## m-zirconium(IV) oxide, Fᵢ–Ga_Zr, charge -1, spin 1/2, about C1 symmetry, nucleus: F with 3 Zr at 2.15 to 2.68 Å and 3 O at 2.38 to 2.45 Å, part of the defect, 2.38 Å from the atom with the most spin
HSE06 results
remark: this charge is never the stable one; in a test radical the isotropic part was over 25% off the all-electron value
principal value of A(¹⁹F) with the smallest magnitude: -1.59 MHz
middle-magnitude ¹⁹F HFC tensor principal component: -6.99 MHz
largest-magnitude principal value of the ¹⁹F hyperfine tensor: -13.2 MHz
core-electron contribution A_1c to the ¹⁹F Fermi contact term: -1.13 MHz

## m-hafnium(IV) oxide, Fᵢ–Nb_Hf, charge -2, spin 1, about C1 symmetry, nucleus: F with 3 Hf at 2.19 to 2.40 Å and 5 O at 2.28 to 2.51 Å, part of the defect, 3.26 Å from the atom with the most spin
HSE06 results
remark: in a test radical the isotropic part was over 25% off the all-electron value
principal value of A(¹⁹F) with the smallest magnitude: -1.08 MHz
middle-magnitude ¹⁹F HFC tensor principal component: -2.07 MHz
largest-magnitude principal value of the ¹⁹F hyperfine tensor: 7.20 MHz
core-electron contribution A_1c to the ¹⁹F Fermi contact term: -1.03 MHz

## alpha-quartz germanium(IV) oxide, F_O–F_O, charge -1, spin 1/2, about C1 symmetry, nucleus: F with 1 Ge at 1.73 Å, part of the defect, 2.58 Å from the atom with the most spin
HSE06 results
remark: this charge is never the stable one; in a test radical the isotropic part was over 25% off the all-electron value
principal value of A(¹⁹F) with the smallest magnitude: 320 MHz
middle-magnitude ¹⁹F HFC tensor principal component: 321 MHz
largest-magnitude principal value of the ¹⁹F hyperfine tensor: 412 MHz
core-electron contribution A_1c to the ¹⁹F Fermi contact term: -13.3 MHz